Computed values

According to HSE06 hybrid DFT, a Si-site vacancy adjacent to a Sn atom occupying a Si lattice site (V_{Si}–Sn_{Si}) in α-quartz silica in #154 (net spin 0 μB at charge 0 and 1 μB at charge -1) (remark: a lower electronic state was found; the same atoms are lower as another defect; one vibration describes it poorly; such values missed their lab check) has an electron–phonon coupling strength (Huang–Rhys factor) in charge state 0, from the geometry of charge state -1 of 52, an effective phonon energy ħΩ in charge state 0, along the 0/-1 configuration coordinate of 47 meV, an electron–phonon coupling strength (Huang–Rhys factor) in charge state -1, from the geometry of charge state 0 of 110 and an effective phonon energy ħΩ in charge state -1, along the 0/-1 configuration coordinate of 26 meV.